DFT results

crystal  method  remark  log₁₀ of an upper limit to the reaction efficiency per collision at 100 °C in the high-pressure limit  log₁₀ of an upper limit to the reaction efficiency per collision at 200 °C in the high-pressure limit  log₁₀ of an upper limit to the reaction efficiency per collision at 300 °C in the high-pressure limit  log₁₀ of an upper limit to the reaction efficiency per collision at 400 °C in the high-pressure limit
reaction of Hf(NH<sub>2</sub>)F<sub>3</sub> with NH<sub>3</sub> to form Hf(NH<sub>2</sub>)<sub>2</sub>F<sub>2</sub> and HF in the gas phase  collision-limit rate theory on ωB97M-V//ωB97X-D3(BJ)  this method missed its lab check on rates; no saddle was found, and the real rate may be far lower  -15.8  -12.5  -10.3  -8.8